HfCuAu$_{2}$ in Pmmn
functional: r2SCAN
plasma frequency: 4.98 eV
rms Fermi velocity: 6.34 ×10⁵ m/s
resistivity times mean free path: 13.3 ×10⁻¹⁶ Ω m²
lowest plasma frequency: 4.27 eV
highest plasma frequency: 5.97 eV
resistivity times mean free path along best axis: 9.36 ×10⁻¹⁶ Ω m²

Cs$_{3}$Hg$_{2}$CdBr$_{9}$ in P$\bar{3}$m1
functional: r2SCAN+rVV10
plasma frequency: 0.62 eV
rms Fermi velocity: 3.23 ×10⁵ m/s
resistivity times mean free path: 569 ×10⁻¹⁶ Ω m²
lowest plasma frequency: 0.61 eV
highest plasma frequency: 0.62 eV
resistivity times mean free path along best axis: 563 ×10⁻¹⁶ Ω m²

Sr2LaCoMnO7 in Cm
functional: r2SCAN+U
plasma frequency: 2.16 eV
rms Fermi velocity: 4.28 ×10⁵ m/s
resistivity times mean free path: 48.3 ×10⁻¹⁶ Ω m²
lowest plasma frequency: 0.52 eV
highest plasma frequency: 2.63 eV
resistivity times mean free path along best axis: 32.7 ×10⁻¹⁶ Ω m²

TmAl$_{3}$ in Pm$\bar{3}$m
functional: r2SCAN
plasma frequency: 6.24 eV
rms Fermi velocity: 10.1 ×10⁵ m/s
resistivity times mean free path: 13.6 ×10⁻¹⁶ Ω m²